| Crystal | Space group | Method | Energy gap at the r²SCANh level [eV] |
|---|---|---|---|
| VMn8Si15O40 | P-1 | r2SCANh | 2.31 |